Compound	Space group	Case	Theory	Theoretical band-gap energy [eV]
triclinic BCu2GaSe3Te	P1	-	PBEsol	0.75
Ca2In2S5	P-3m1	+0.8% biaxial strain in the (0001) plane	vdW-DF2	0.28